DFT results

Cleavage fracture on a (100) plane decorated with Mo_Cu substitutional defects in cubic Cu in Fm$\bar{3}$m (Mo at the cleaved surface after relaxation, Mo areal density 3.92 nm⁻², i.e. 1 per 4 in-plane primitive cells, uncharged cell, interlayer spacing 1.79 Å at the cut) was studied in r²SCAN, where its workfunction (of the face with Mo) equals 4.50 eV.
Within r²SCAN, cleavage fracture on a (111) plane decorated with Ir_Co substitutional defects in cubic CoSi$_{2}$ in Fm$\bar{3}$m (C1 fluorite type, Ir density 2.05 nm⁻² (1/4 planar primitive cells), cell kept neutral, split between atomic planes 1.53 Å apart, Si as the outermost layer on each side, Ir ending up on the relaxed post-cleavage surface) is found to have a workfunction (of the face with Ir) of 5.14 eV.
The (11-20) surface of MoP in P-6m2 (WC-type structure, 16.2 Å slab, cut between atomic planes 1.62 Å apart, with Mo and P outermost on both sides, reconstructed in a cell of 3.18 × 11.21 Å) was studied in r²SCAN (remark: r2SCAN probably overstates the clean faces' magnetism; may depend on the slab's thickness), where its workfunction equals 4.77 eV.
Within r²SCAN, (100) cleavage through a layer of interstitial H in cubic Mo in Im$\bar{3}$m (H at the cleaved surface after relaxation, H areal density 5.03 nm⁻², i.e. 1 per 2 in-plane primitive cells, uncharged cell, interlayer spacing 1.58 Å at the cut) (remark: r2SCAN probably overstates the clean faces' magnetism) is found to have a workfunction (of the face with H) of 4.63 eV.
The (11 $\bar{1}$ 1) free surface of cubic Co in Fm$\bar{3}$m (miscut from (100), without reconstruction) was studied in GGA-PBEsol (remark: not checked against measurements), where its workfunction equals 4.68 eV.
Within GGA-PBEsol, Pt(111) with its surface lattice biaxially expanded by 1.5% is found to have a workfunction of 5.78 eV.
Within r2SCAN+rVV10 on rescaled PBEsol geometries, the (3 3 -2) surface of MoSi2 (C11b structure, unreconstructed, vicinal to (110), third lowest-energy edge termination in PBEsol at midway chemical potentials, whose least coordinated atom is Mo with 5 neighbours, with 1 fewer Si atom per period than the crystal and its terraces would have) (remark: not checked against measurements; run without spin, though a magnetic state lies lower) is found to have a workfunction of 3.81 eV.